{"compound": "ZrTa2TiSi4", "space_group": "Pmm2", "method": "MACE-MPA-0 (machine-learned potential)", "lowest Γ-point phonon frequency excluding acoustic modes (imaginary reported as negative) [cm^-1]": -52.66}
{"compound": "Al3PAs2", "space_group": "Cmc21", "system": "-1.5% uniaxial strain along [010]", "method": "DFT (PBEsol)", "distance from P to its farthest first-shell neighbor [angstrom]": 2.382, "mean transverse normal strain [%]": 0.391}
{"compound": "monoclinic Rb4ZnHgCl8", "space_group": "#6", "method": "r²SCAN+rVV10", "remark": "doubtful: it includes the strain energy of another functional's geometry", "ΔE_f [eV per atom]": -1.81}
{"compound": "MoSe2 (molybdenum(IV) selenide)", "system": "2D form, +2.4% uniaxial strain in its plane, at right angles to a shortest lattice vector", "method": "DFT (LDA)", "m_e* [m_0]": 0.53}
{"compound": "tetragonal YIn4N5", "space_group": "#87", "system": "-0.75% biaxial strain in the (001) plane", "method": "GFN1-xTB (tight binding)", "ΔE vs. the undeformed cell [meV atom⁻¹]": 4.463, "avg. in-plane stress (+ = tension) [GPa]": -13.36}
{"compound": "tetragonal Sr2HfNbO6", "space_group": "#123", "method": "DFT (r2SCAN)", "D_calc [g/cm^3]": 6.668, "mean distance to the closest neighbouring atom [angstrom]": 2.197, "lattice parameter a [angstrom]": 4.070, "unit-cell parameter c [angstrom]": 8.157, "avg. NN distance at the Hf site (6 neighbors) [angstrom]": 2.043}
{"compound": "ScGaIn2O6", "space_group": "R3", "method": "DFT (PBEsol)", "harmonic average of the effective mass of holes over crystal directions [m_0]": 1.998}
{"compound": "rhombohedral Fe3GaBi", "space_group": "#166", "method": "DFT (PBE)", "ΔE_f [eV per atom]": 0.11}
{"compound": "rhombohedral CuIn", "space_group": "#166", "method": "MACE-MPA-0 (machine-learned potential)", "energy difference ΔE with respect to the P3m1 phase [meV atom⁻¹]": -26.79}
{"compound": "orthorhombic AgGa2As2", "space_group": "#65", "method": "r²SCAN+rVV10", "calculated energy band gap [eV]": 0.00}
{"compound": "monoclinic Mg4HfSiO8", "space_group": "#12", "system": "-2% uniaxial strain along [010]", "method": "DFT (PBE)", "ΔE vs. the undeformed cell [meV atom⁻¹]": 2.503, "uniaxial stress (tension positive) [GPa]": -3.504}
{"compound": "orthorhombic VTaSi2", "space_group": "#47", "method": "DFT (r2SCAN)", "calculated energy band gap [eV]": 0.00}